1. Ca solute atom at the [001] symmetric tilt Σ5 (310) grain boundary in face-centred cubic Cu, areal solute density 1/0.81 nm⁻²: RPBE (remark: the same calculation in r2SCAN missed its lab check) min E_seg vs. substitutional solute in bulk Cu (E_seg < 0: segregation favored) -1.85 eV
2. Rh at the coincidence interface of Cu(111) with bcc Ta(110), one solute atom per 0.78 nm², matched at 14:10 surface cells, rotated by 10.2°, Ta strained by 3.1% and -2.7%: RPBE (remark: not checked against measurements; an idealized interface, with no sites tried inside the Ta) min E_seg vs. substitutional solute in bulk Cu (E_seg < 0: segregation favored) -0.83 eV
3. Sb segregated to the coincidence interface between Cu(111) and Ru(0001), replacing the most compressed Cu, coverage one solute atom per 0.72 nm², 13:12 matching of surface cells, rotation 16.1°, Ru strain -2.7% and -2.7%: DFT (r2SCAN) (remark: not checked against measurements; an idealized interface, with no sites tried inside the Ru) solute segregation energy, referenced to a substitutional site in bulk Cu (negative values favour segregation) 0.08 eV
4. Mo at the coincidence interface of Cu(111) with Si-terminated 3C-SiC(111), one solute atom per 0.72 nm², matched at 13:9 surface cells, rotated by 13.9°, SiC strained by -1.4% and -1.4%: DFT (r2SCAN) (remark: not checked against measurements; an idealized interface, with no sites tried inside the SiC) min E_seg vs. substitutional solute in bulk Cu (E_seg < 0: segregation favored) -1.28 eV